formula, space group, case, theory, remark, result
zinc-blende ZnSe, F-43m, "vacancy of Zn, in its lowest form at each charge", HSEsol, not checked against measurements, "principal value of the isotropic elastic dipole tensor, P, for q = -2 and EF = E_VBM (positive = expansive) -5.8 eV"
rock-salt magnesium oxide, -, "interstitial beryllium (Beᵢ), at the lowest point of the migration energy curve", PBEsol, not checked against measurements, "principal value of the isotropic elastic dipole tensor, P, for q = +2 and EF = E_VBM (positive = expansive) 11.8 eV"
zinc-blende indium phosphide, "F4̄3m, No. 216", "tungsten dopant on an indium site (W_In), ground-state structure at each charge state q", r2SCAN, -, isotropic elastic dipole in charge state 0 (positive for lattice expansion) -4.2 eV
face-centered cubic cobalt, -, hafnium substitutional (Hf_Co), PBEsol, the same calculation in RPBE missed its lab check, "diagonal component of the isotropic elastic dipole tensor, P11 = P22 = P33 (positive for lattice expansion) 12.1 eV"
cubic gallium arsenide, -, "interstitial beryllium (Beᵢ), at the lowest point of the migration energy curve", PBEsol, the same calculation in r2SCAN missed its lab check, "principal value of the isotropic elastic dipole tensor, P, for q = +2 and EF = E_VBM (positive = expansive) 5.0 eV"
zinc-blende GaP, F-43m, "Ir on Ga's site, in its lowest form at each charge", DD-r2SCAN, the spin is unsure; not checked against measurements, "principal value of the isotropic elastic dipole tensor, P, for q = -1 and EF = E_VBM (positive = expansive) -1.6 eV"
cubic aluminum arsenide, -, "titanium dopant on an aluminum site (Ti_Al), ground-state structure at each charge state q", r2SCAN, not checked against measurements, "principal value of the isotropic elastic dipole tensor, P, for q = -1 and EF = E_VBM (positive = expansive) 3.9 eV"
zinc-blende gallium antimonide, -, "interstitial chlorine (Clᵢ), at the lowest point of the migration energy curve", r2SCAN, a rival form or path lies close; not checked against measurements, "principal value of the isotropic elastic dipole tensor, P, for q = -1 and EF = E_VBM (positive = expansive) 8.0 eV"